Computed values

crystal & space group & system & method & remark & electron effective mass [electron masses] \\
\hline
ordered SnS₁.₅Se₀.₅ & Cm & nanosheet, 2 layers thick & GLLB-SC & doubtful & 0.38 \\
Cs2SiCl6 & Fm-3m & - & r²SCAN & - & 0.67 \\
ordered Sc₀.₅Ga₀.₂₅Al₀.₂₅N & Cm & - & vdW-DF-cx & - & 0.41 \\
MnP₂SnS₆ & C2 & nanosheet, 1 layer thick & rev-vdW-DF2 & - & 5.63 \\
MnS₂ & P1̄ & nanosheet, 2 layers thick & r2SCAN+D3(BJ) & doubtful & 5.20 \\
ordered NaTa₀.₂₅Nb₀.₇₅O₃ & Im3̄m & - & LDA & doubtful & 0.38 \\
ScZnAlO4 & R3m & - & r²SCAN & - & 0.43 \\
Sb2S3 & Pnma & - & LDA & - & 0.53 \\